ordered In₀.₅Al₀.₅Cl₂ (I4₁/a, No. 88) / DFT-r2SCAN / density: 2.67 g/cm³ / energy above competing phases: 13 meV/atom / cohesive energy: 3.42 eV/atom
TaW₂Os (P4/nmm, No. 129) / revTPSS / theoretical band gap: 0.00 eV
Be₂BPN₄ (I-4, No. 82), (102)-oriented surface / DFT-r2SCAN (remark: may be polar) / surface energy: 2.79 J/m²
PtTe (R-3m, No. 166) / r2SCAN+rVV10 / density: 11.26 g/cm³ / energy above competing phases: 154 meV/atom / cohesive energy: 4.53 eV/atom / states at Fermi level: 0.49 per eV per atom
LiNi₈Ga₃O₁₆ (Pm, No. 6) / DFT-r2SCAN / theoretical band gap: 0.00 eV
HfTiO4 (P2/c), (11-1) surface / DFT-r2SCAN / surface energy: 1.19 J/m²
Ba4Mn4MoO3(PO4)(P2O7)3 (P1) / r2SCAN+U / bulk modulus: 63 GPa
ZnInGaSnN₄ (P-42₁m, No. 113) / DFT-r2SCAN / energy of formation: -0.20 eV per atom